First-principles data

L12 AgPd₃(111) surface, 6.8 Å film | rMS-RPBEl (remark: doubtful: it includes the strain energy of another functional's geometry) | surface energy γ: 1.25 J/m2
ordered Hf₁.₅Zr₀.₅BiP (space group P3m1, #156) | GGA-PBEsol | D(E) averaged from about 0.2 eV below to about 0.2 eV above E_F: 0.267 states/eV per atom
Mn₂Ti₇(001) surface (space group C2/m, #12), 17.9 Å film | r2SCAN+rVV10 | work function φ: 3.75 eV
Y2H2ClI3 (space group P3m1), Se substituting for Cl, 1 in 4 | SCAN+rVV10 | substitution energy: 2.95 eV
S₂Se₂VW (space group P1, #1), point defect v_V⁰ (next to 1 S and 5 Se), 24-atom cell, from the pure elements | DFT-LDA (remark: doubtful: it includes the strain energy of another functional's geometry) | defect formation enthalpy ΔH_f: 4.40 eV
Cu₃Pt (space group Pm-3m, #221) | GGA-PBEsol | lattice parameter a: 3.666 Å; vs lab value: a = 3.717 Å (cubic)
UPt3 (space group P63/mmc), (0001) surface, 9.9 Å film | rVV10 | surface energy γ: 1.59 J/m2
Fe₂O₉PbSr₃ (space group P-3m1, #164) | TM | net spin moment: 0.52 μ_B/atom
NbTaVW(110) surface (space group F-43m, #216), 11.2 Å film | GGA-PBEsol | D(E) averaged from about 0.2 eV below to about 0.2 eV above E_F: 1.192 states/eV per atom
Co₄NiPt₅ (space group P4/mmm, #123), point defect Mn_Co (site 2 of 2), 12.5% Mn | SOGGA11 | D(E) averaged from about 0.4 eV below to about 0.4 eV above E_F: 1.321 states/eV per atom | spin polarization around the Fermi energy: -41.52 % | net μ_spin per cell: 21.17 μB | largest local spin magnetic moment μ_spin: 3.400 μB
N₆TaZr₅ (space group Pm, #6), point defect As_N (next to 1 Ta and 5 Zr), 1 in 12 | r2SCAN+D3(BJ) | substitution energy: 4.99 eV
La2Ir4InAs3 (space group P-4m2), Ge substituting for As (8-fold site), 1 in 12 | HSE | substitution energy: 0.12 eV